Computed values

GdAlO3 (C2/m); MACE-MPA-0 (machine-learned potential); Debye characteristic temperature from elastic data 457.8 K
Hf2TiN2 (P2/m); PET-MAD-S 1.6 (machine-learned potential); Debye characteristic temperature from elastic data 445.3 K
tetragonal YLuN₂ (No. 123); DFT (PBE); Debye characteristic temperature from elastic data 531.8 K
rhombohedral CsKZnS₂O₆ (No. 160); SevenNet-0 (machine-learned potential); Debye characteristic temperature from elastic data 289.0 K
Ge2SiC3 (Cm); DFT (PBE); Debye characteristic temperature from elastic data 758.6 K
HfSnSi2O8 (Immm); MACE-MPA-0+D3(BJ) (machine-learned potential); Debye characteristic temperature from elastic data 681.9 K
cubic Ge₄Te₃S (No. 221); MACE-MPA-0 (machine-learned potential); Debye characteristic temperature from elastic data 271.6 K
Fe2Co2Ni (Imm2); EAM (force field); Debye characteristic temperature from elastic data 349.4 K
rhombohedral Sc₃AlGa₄S₁₂ (No. 146); PET-OMat-S (machine-learned potential); Debye characteristic temperature from elastic data 278.7 K
3C-carborundum (No. 216); MEAM (force field); Debye characteristic temperature from elastic data 969.8 K; vs expt.: Debye temperature = 1200 K (3C, quoted as acoustic-phonon Debye temperature, approximate)
triclinic ScGaGeSiO₇ (No. 1); DFT (PBEsol); Debye characteristic temperature from elastic data 561.4 K
Al2Cl3F3 (Fmmm); SevenNet-l3i5 (machine-learned potential); Debye characteristic temperature from elastic data 538.9 K
HfZr7C8 (C2/m); PET-OMat-S (machine-learned potential); Debye characteristic temperature from elastic data 648.8 K
CrMoCN (P3m1); DFT (PBE) (remark: doubtful); Debye characteristic temperature from elastic data 846.9 K
monoclinic CaSc₂Te₂Se₂ (No. 10); PET-OMat-S+D3(BJ) (machine-learned potential); Debye characteristic temperature from elastic data 268.6 K
orthorhombic CaCdF₄ (No. 59); PBEsol+D3; Debye characteristic temperature from elastic data 380.8 K